DFT results

When In₄Ga₂Bi₃ [P1̄] is calculated with r²SCAN+rVV10, the Ga–Bi nearest-neighbor distance is 2.92 Å, the In–Ga nearest-neighbor distance is 2.92 Å and the In–Bi nearest-neighbor distance is 3.23 Å.